{"compound": "Na3HF2", "space_group": "C2/m, monoclinic", "system": "(001) facet, 19.0 Å film", "method": "LDA", "EA [eV]": 0.93}
{"compound": "ScCuSTe", "space_group": "Pmm2, orthorhombic", "method": "LDA", "computed occupied-unoccupied gap [eV]": 0.000}
{"compound": "TaW2Mo2", "space_group": "I4/mmm, tetragonal", "system": "(110) facet, 9.0 Å film", "method": "EAM (force field)", "surface energy [J m-2]": 2.25}
{"compound": "Sr2HfTiO6", "space_group": "I4/m", "method": "PBE", "remark": "without LO-TO splitting", "highest Γ-point phonon frequency [cm-1]": 796}
{"compound": "GaAlPSb", "space_group": "P3m1", "system": "(11-20) surface, 12.3 Å film", "method": "PBEsol", "ionisation energy [eV]": 4.74}
{"compound": "ordered Sn0.5Ge0.5Te0.75Se0.25", "space_group": "Pm, monoclinic", "method": "rev-vdW-DF2", "ΔH_f [eV per atom]": -0.19}
{"compound": "Si2CGe", "space_group": "P3m1, trigonal", "system": "substitutional B impurity at the C site (site 1 of 2), 1 in 8", "method": "LAK", "remark": "doubtful", "density of states within about 0.4 eV of the Fermi energy [states/eV per atom]": 0.069}
{"compound": "YSiGeTaO8", "space_group": "I-4, tetragonal", "method": "PBEsol", "elastic-constant Debye temperature T_D [K]": 533.1}